Calculated properties

Compound; Method; Remark; Result
a-La-Si-Ta-Al-O (cation ratio La:Si:Ta:Al = 50:22:15:13); a learned potential; -; "density (d) 5.524 g/cm^3; number density n 68.28 atoms/nm³; mean coordination of the cations 6.008"
amorphous B35C30N18Si17 at 3.053 g/cm³; r2SCAN+rVV10; a learned potential made the glass; "elastic modulus (E) 376 GPa; mean nearest-neighbour bond distance 1.683 angstrom; formation energy relative to the pure elements -0.109 eV/atom; pressure P 12 GPa"
a-La-Nb-O (cation ratio La:Nb = 57:43); r2SCAN with HSE06's shift; a learned potential made the glass; "computed optical band gap Eg from the Tauc plot 4.72 eV; real part of the refractive index at 633 nm 2.093"
cobalt-zirconium amorphous alloy (88 at.% Co and 12 at.% Zr); r²SCAN; a learned potential made the glass; "mass per unit volume 8.534 g/cm^3; mean nearest-neighbour bond distance 2.592 angstrom; formation energy relative to the pure elements 0.00803 eV/atom"
amorphous As50Sb16Te34; r2SCAN with HSE06's shift; "a learned potential made the glass; this method failed a lab check: Tauc gap, between like materials"; computed optical band gap Eg from the Tauc plot 0.747 eV
a-(La0.65Al0.35)2O3; a learned potential; -; "density (d) 5.262 g/cm^3; number density n 64.02 atoms/nm³; mean coordination of the cations 5.801"
amorphous Y-doped SiO2 (7 cation % Y); r²SCAN; a learned potential made the glass; static k value 4.33
a-Si-B-Na-O (cation ratio Si:B:Na = 51:27:22); r²SCAN; a learned potential made the glass; static k value 4.81